Calculated properties

When PuPdPH (#187) is calculated with r²SCAN, the electric field gradient Vzz at P is -4.49 ×10²¹ V/m², the EFG asymmetry (P) is 0.04, the electric field gradient Vzz at H is -0.08 ×10²¹ V/m², the EFG asymmetry (H) is 0.77, the unsigned quadrupole coupling constant (QCC) of H is 0.0056 MHz and the highest nuclear quadrupole resonance frequency of hydrogen is 0.0053 MHz.

When ZrB12H12 (#15) is calculated with r²SCAN shifted to the HSE06 gap, the n at 589 nm is 1.33.

We ran r²SCAN on PdPt4Au2 (#65) and found that its unsigned quadrupole coupling constant (QCC) of Au is 34.4 MHz and its highest nuclear quadrupole resonance frequency of gold is 17.7 MHz.

We ran r²SCAN with HSE06 band edges on interstitial cobalt (Co_i) in HfO2 (hafnium(IV) oxide) (#29) (in the growth limit that most favours this defect) and found that its ΔEf(q = +3) with the Fermi energy at the VBM is -4.37 eV, its ΔEf(q = +2) with the Fermi energy at the VBM is -2.41 eV, its ΔEf(q = +1) with the Fermi energy at the VBM is 0.17 eV, its ΔEf(q = 0) with the Fermi energy at the VBM is 4.16 eV and its ΔEf(q = -1) with the Fermi energy at the VBM is 9.08 eV.

When Pt5AgP (P4/mmm) is calculated with r²SCAN, the lowest unscreened intraband plasma energy over electric-field directions is 5.35 eV and the ħω of the lowest plasmon is 23.58 eV.

When MgMnB4 (#55) is calculated with r²SCAN+SOC, the MAE/V is 0.038 MJ/m³.

We ran r²SCAN on the 193Ir Mössbauer resonance in CaHfTiIr2 (#119) and found that its quadrupole splitting ΔEQ of Ir is -4.49 mm/s, its electric field gradient Vzz at Ir is -29.1 ×10²¹ V/m² and its EFG asymmetry (Ir) is 0.10.

When a substitutional nitrogen impurity at the oxygen site adjacent to a substitutional strontium impurity at the zirconium site (N_O–Sr_Zr) in m-zirconium(IV) oxide is calculated with r²SCAN (remark: N_O–Sr_Zr(+5) may not be converged; the host may rearrange around Sr_Zr(0)), the Eb for (N_O-Sr_Zr)^{•••••} formed from N_O^{•••••} + Sr_Zr^{×} (energy released on pairing) is 1.12 eV.

We ran r²SCAN on NbPdPt (#47) and found that its electric field gradient Vzz at Pt is 8.41 ×10²¹ V/m² and its EFG asymmetry (Pt) is 0.05.

We ran r²SCAN+rVV10 on RbHgTe (#44) and found that its electric field gradient Vzz at Hg is -9.30 ×10²¹ V/m², its EFG asymmetry (Hg) is 0.10, its unsigned quadrupole coupling constant (QCC) of Hg is 87.0 MHz and its highest nuclear quadrupole resonance frequency of mercury is 43.6 MHz.

When Sc2PtAg (#123) is calculated with r²SCAN, the electric field gradient Vzz at Pt is 6.25 ×10²¹ V/m² and the EFG asymmetry (Pt) is 0.00.

When Zr2Mn2C3 (C2/m) is calculated with r²SCAN+SOC, the MAE/V is 0.44 MJ/m³ and the magnetocrystalline energy is 0.12 meV per magnetic atom.